DFT results

Cr2Te2BrI (#25) by HSE06+D3(BJ) (remark: doubtful: it includes the strain energy of another functional's geometry) -> E_form -0.85 eV per atom
ZrRu2Ge2 (#139) by hybrid DFT (HSE06) -> E_form -0.62 eV per atom
Ti2InN MAX phase by DFT (LDA) (remark: doubtful: it includes the strain energy of another functional's geometry) -> E_form -1.39 eV per atom
Mg2Zn3Al2 (#12) by hybrid DFT (HSE06) (remark: doubtful: it includes the strain energy of another functional's geometry) -> E_form 0.01 eV per atom